According to DFT (r2SCAN), AlInSc<sub>2</sub>C (space group P4/mmm) has an average volume per atom of 17.0 Å³ per atom.